amorphous InGaZnO<sub>4</sub> with a low mass density of 4.75 g cm⁻³, O atom (bonded to 2 In and 2 Zn at 1.97 to 2.23 Å), no defects, quench #2 by HSE06 on r2SCAN geometries (remark: such values missed their lab check; a learned potential made the glass) → C_Q (e²qQ/h) of ¹⁷O 4.60 MHz